DFT results

(100) TiNbO$_4$ surface in I$\bar{4}$m2, film thickness 5.9 Å | GGA-PBEsol | surface energy 0.80 J/m^2
(0001) SrCd$_2$P$_2$ surface in P$\bar{3}$m1, film thickness 14.6 Å | SevenNet-l3i5+D3(BJ) (machine-learned potential) | surface energy 0.69 J/m^2
(010) CoV$_2$Se$_4$ surface in C2/m, film thickness 5.0 Å | SevenNet-l3i5 (machine-learned potential) | surface energy 0.50 J/m^2
CoNi2Si6 in P-3m1, (10-10) surface, 6.6 Å film | r²SCAN (remark: doubtful: it includes the strain energy of another functional's geometry) | surface energy 1.81 J/m^2